Compound	Method	Volume per atom [Å³/atom]
cubic magnesium peroxide	PET-OMAD-S (machine-learned potential)	9